Computed values

Crystal & Symmetry & Case & Theory & Density-of-states mass of the holes in HSE06 [mₑ] \\
\hline
Zn$_2$SnSiN$_4$ & Pmn2$_1$ & - & HSE06 with spin-orbit coupling where it matters, at 300 K & 2.58 \\
Zr$_4$TeS$_{11}$ & Pm & carriers: holes & HSE06 with spin-orbit coupling where it matters, at 300 K & 1.69 \\